DFT results

Q: What does r2SCAN give for tetragonal La2FeIr4Ge3 in P-4m2, No. 115?
A: The bulk modulus is 161 GPa.

Task: estimate the r2SCAN result for tetragonal NiRhPdSn in I-4m2, No. 119.
Answer: net moment 0.00 μB per atom

Task: estimate the r2SCAN result for trigonal Mg3Pd2Zn2Ga4 in P-3m1, No. 164.
Answer: states at the Fermi level per eV per atom of its element (Pd 4d) 0.18, states at the Fermi level per eV per atom of its element (Zn 3d) 0.012, states at the Fermi level per eV per atom of its element (Ga 4s) 0.072 and states at the Fermi level per eV per atom of its element (Ga 4p) 0.50

Q: What does r2SCAN give for orthorhombic La6ScAg5 in Cmmm, No. 65?
A: The interband ε2 (3 eV) is 8.5 and the interband ε2 (5 eV) is 5.3.

Q: What does r²SCAN+rVV10 give for orthorhombic Sr2ZnSbP in Cmc21, No. 36?
A: The bulk modulus is 43 GPa.

Task: estimate the r2SCAN result for hexagonal ScRh6P4 in P-6, No. 174.
Answer: reflectance (450 nm) 48 %, reflectance (550 nm) 50 %, reflectance (633 nm) 48 % and reflectance (650 nm) 49 %

Q: What does r2SCAN give for CaIrCuGe2 in I-4m2?
A: The interband ε2 (0.5 eV) is 55, the interband ε2 (0.75 eV) is 46, the interband ε2 (1 eV) is 32, the interband ε2 (1.25 eV) is 18, the interband ε2 (1.5 eV) is 12 and the interband ε2 (2 eV) is 6.1.

Task: estimate the r²SCAN+rVV10 shifted to the HSE06 gap result for cubic Fr2KGdCl6 in Fm-3m, No. 225.
Answer: refractive index at long wavelengths 1.62, electronic permittivity 2.63, refractive index at 589 nm 1.64, Abbe number 54, onset of direct absorption at 1 per μm 6.42 eV and computed onset above band gap 0.07 eV